DFT results

## Ni-site P at the (110) twin boundary in NiSi (MnP structure type), solute on the roomiest Ni site, 0.68 nm² of boundary per solute atom
r²SCAN results
remark: not checked against measurements
segregation energy from substitutional solution in the NiSi bulk (negative when the solute is bound): -0.10 eV